SevenNet-l3i5 (machine-learned potential) run on Ta5Sb (space group P2/m) (remark: doubtful: it relaxed to a cell whose proportions differ from the given one's by over 8%; without LO-TO splitting) finished: ω_max(Γ) = 163 1/cm
r²SCAN+rVV10 run on SrAg3Al2 (space group P6/mmm), uniaxially strained by +3% along [0001], zero transverse strain (remark: doubtful) finished: strain energy = 7.322 meV atom⁻¹
HSE run on In3AlN3Sb (space group P3m1) finished: N(E) within ~0.2 eV of EF = 0.135 states/eV per atom
GGA-PBEsol run on Li2MgCdN2 (space group R3m), on the lattice of Li2MgZnN2 finished: calculated electronic band gap = 0.9 eV